An iodine interstitial defect in Ni (No. 225) (spin-polarized (FM), other low-energy site, I occupies an Ni lattice site, expelling that Ni atom, CN(I–Ni) = 13, host Ni shifted off ideal sites, 0.00 Å to the nearest ideal Ni site) was studied in RPBE, where its q<sub>Bader</sub>(I) equals 0.02 e, its volume of the I atom's Bader basin equals 18.3 Å^3, its magnetic moment on the I atom equals 0.04 μ_B and its defect-induced change in the total magnetic moment equals -2.9 μ_B.
An I atom (bonded to 2 La of the surface; accepting 2 H bonds from O) of reacted SiH2I2 (split into H2ISi (on O) and I (on La)) on (0001) face of hexagonal-phase La<sub>2</sub>O<sub>3</sub> after hydroxylation, with OH at an areal density of 10.0 nm⁻² (adsorbed at a surface density of 0.83 × 10¹⁴ per cm²) was studied in r2SCAN on r2SCAN+rVV10 geometries (remark: one of several forms of this termination; the surface is metastable, as it has a lower form; other products may be lower; a little less sure, as it converged slowly), where its Bader charge on I in the core-hole state, including the charge of the hole equals 0.04 e and its gain in QTAIM electron population of the adsorbate due to the core hole (exaggerates the charge transfer) equals 0.19.